Computed values

r2SCAN run on Nb3SiO6F6 (space group Im-3m) finished: shear modulus μ = 79 GPa, Young's modulus = 206 GPa
Boltzmann equation in the hybrid HSE06 run on wurtzite gallium phosphide (space group P6_3mc), temperature: 300 finished: directionally averaged HSE06 κ_L at 300 K = 114.2 W/(m·K), lattice thermal conductivity along the least conductive direction at 300 K (BTE, HSE06) = 109.38 W/(m·K), max/min LTC anisotropy at 300 K (DFT-HSE06 + BTE) = 1.07, mean ratio of phonon linewidth to phonon frequency at 300 K from the Boltzmann equation with HSE06 force constants = 0.54 %, wave-like tunneling fraction of κ_L at 300 K from the Boltzmann transport equation with HSE06 = 0.04 % [experiment: GaP (cubic, F-43m): thermal conductivity = 75.2 W/(m K) (298 K)]